Calculated properties

- ordered Cs₀.₅Rb₀.₅Te (P-6m2, hexagonal): DFT-r2SCAN D_calc 3.80 g/cc, decomposition energy (negative if stable) 7 meV per atom, cohesion energy 2.54 eV per atom